Relaxed structures from a DFT study of these cases, among others:
- the reaction YI2* + F* + HI(g) → YI3* + HF(g) at a top Y atom (originally bonded to 8 F) on YF3(010)
- the reaction YI3* → Y vacancy + YI3(g) at a top Y atom (originally bonded to 8 F) on YF3(010)
- the reaction Y* + 3 F* → Y vacancy + YF3(g) at a top Y atom (originally bonded to 8 F) on YF3(010)
- the reaction Y* + 3 F* + 3 HI(g) → Y vacancy + YI3(g) + 3 HF(g) at a top Y atom (originally bonded to 8 F) on YF3(010)
- the etch reaction YF3(s) + 3 HI(g) → YI3(g) + 3 HF(g) of bulk YF3 (Pnma)
- the reaction YI2* + F* + SiI4(g) → YI3* + SiFI3(g) at a top Y atom (originally bonded to 8 F) on YF3(010)
- the reaction Y* + 3 F* + 3 SiI4(g) → Y vacancy + YI3(g) + 3 SiFI3(g) at a top Y atom (originally bonded to 8 F) on YF3(010)
- a top Y atom (originally bonded to 8 F) carrying 2 I (the surface has 2 F fewer) on YF3(010)

They can include metastable forms and reference structures, such as a clean host or a free molecule. Learned potentials proposed many of the starting structures, and made any amorphous part.

A slab (F105I3Y36), relaxed in r2SCAN+rVV10 with the first 36 atoms held:
144
Lattice="13.0249 0 0 4.3416 12.7437 0 0 0 30" pbc="T T F"
F 1.567 1.014 6
F 5.909 1.014 6
F 10.25 1.014 6
F 4.946 4.2 6
F 9.287 4.2 6
F 13.629 4.2 6
F 5.909 7.386 6
F 10.25 7.386 6
F 14.592 7.386 6
F 4.946 10.572 6
F 9.287 10.572 6
F 13.629 10.572 6
F 3.89 0.137 7.216
F 8.231 0.137 7.216
F 12.573 0.137 7.216
F 2.623 3.323 7.216
F 6.965 3.323 7.216
F 11.306 3.323 7.216
F 3.889 6.509 7.216
F 8.231 6.509 7.216
F 12.573 6.509 7.216
F 6.965 9.695 7.216
F 11.306 9.695 7.216
F 15.648 9.695 7.216
Y 4.694 2.387 7.258
Y 9.035 2.386 7.258
Y 13.377 2.387 7.258
Y 6.161 5.572 7.258
Y 10.502 5.572 7.258
Y 14.844 5.572 7.258
Y 4.694 8.758 7.258
Y 9.035 8.758 7.258
Y 13.377 8.758 7.258
Y 6.161 11.944 7.258
Y 10.502 11.944 7.258
Y 14.844 11.944 7.258
F 1.621 1.067 8.571
F 5.96 1.064 8.564
F 10.302 1.058 8.57
F 4.902 4.248 8.575
F 9.244 4.245 8.584
F 13.581 4.24 8.58
F 5.959 7.42 8.576
F 10.301 7.42 8.581
F 14.636 7.424 8.576
F 4.9 10.609 8.571
F 9.23 10.614 8.564
F 13.573 10.611 8.57
F 12.494 2.147 9.397
F 3.822 2.161 9.402
F 8.158 2.157 9.385
F 2.697 5.334 9.395
F 7.051 5.326 9.411
F 11.389 5.324 9.401
F 3.824 8.51 9.383
F 8.159 8.502 9.379
F 12.498 8.502 9.391
F 7.026 11.706 9.375
F 11.365 11.693 9.376
F 15.725 11.692 9.375
Y 2.461 0.844 10.683
Y 6.797 0.836 10.661
Y 11.139 0.81 10.677
F 10.472 3.038 10.715
F 1.775 3.05 10.702
F 6.146 3.063 10.706
Y 4.068 4.041 10.697
Y 8.414 4.021 10.714
Y 12.742 4.004 10.704
F 4.72 6.238 10.697
F 9.084 6.227 10.719
F 13.39 6.215 10.729
Y 6.806 7.195 10.697
Y 11.15 7.196 10.703
Y 15.481 7.219 10.688
F 6.16 9.411 10.69
F 10.473 9.407 10.693
F 14.828 9.418 10.667
Y 4.064 10.384 10.683
Y 8.378 10.392 10.653
Y 12.73 10.383 10.686
F 4.715 12.608 10.674
F 9.038 12.622 10.661
F 13.402 12.589 10.656
F 8.197 2.112 11.942
F 8.227 8.49 11.948
F 7.007 11.701 11.943
F 11.364 11.719 11.943
F 12.486 2.114 11.983
F 3.791 2.193 11.994
F 2.643 5.32 11.968
F 7.079 5.329 12.006
F 11.328 5.262 11.973
F 3.865 8.5 11.96
F 12.512 8.5 11.96
F 15.721 11.665 11.954
F 5.933 1.08 12.746
F 9.169 10.674 12.741
F 1.617 1.047 12.797
F 10.295 0.979 12.786
F 4.872 4.327 12.82
F 6.015 7.395 12.824
F 14.693 7.495 12.797
F 4.898 10.601 12.796
F 13.58 10.578 12.788
F 13.523 4.179 12.936
F 10.411 7.405 12.925
F 9.181 4.239 12.965
F 12.679 6.449 13.923
F 6.897 3.235 13.978
F 11.242 9.826 13.974
F 8.197 0.095 14.12
F 12.58 0.077 14.126
F 3.882 0.188 14.106
Y 8.962 2.238 14.087
Y 13.31 2.257 14.12
Y 4.677 2.439 14.103
F 11.162 3.221 14.128
Y 10.661 5.486 14.142
Y 14.895 5.627 14.09
Y 4.712 8.726 14.114
Y 13.282 8.734 14.147
Y 9.046 8.833 14.057
F 6.976 9.671 14.087
Y 6.199 11.903 14.1
Y 14.863 11.856 14.104
Y 10.449 11.997 14.065
F 2.558 3.366 14.243
Y 6.312 5.543 14.184
F 3.892 6.546 14.173
F 8.399 6.629 14.207
F 15.689 9.7 14.181
F 10.247 0.914 15.338
F 5.906 1.062 15.332
F 14.57 7.41 15.345
F 9.2 10.661 15.301
F 1.562 0.947 15.354
F 5.003 4.221 15.37
F 5.961 7.368 15.37
F 5.009 10.538 15.37
F 13.597 10.544 15.357
I 8.775 4.249 16.421
I 13.224 4.29 16.439
I 10.885 7.718 16.365
